Crystal, Space group, System, Functional, Remark, Highest zone-center phonon frequency [cm⁻¹]
NbW2Mo9, Immm, -0.75% biaxial strain in the (010) plane, r²SCAN, without LO-TO splitting, 274
InGaSe2, R3m, -, PET-OMAD-S (machine-learned potential), without LO-TO splitting, 194